Calculations on Ag2 F8 Hg1 Tl1 in F222 with DFT (r2SCAN) yield an electron density of states mass of 14 m_e, an effective density of conduction states at 300 K of 1.3e+21 per cm³, a distance to the next conduction band of its spin of 0.03 eV, a hole mass of 44 m_e, a hole density of states mass of 18 m_e and an effective density of valence states at 300 K of 2e+21 per cm³.

With DFT (r2SCAN), we obtain for Cd1 Mg1 O2 in R3m a nearest neighbours (Mg–O) of 1.94 Å and a nearest neighbours (Cd–O) of 2.17 Å.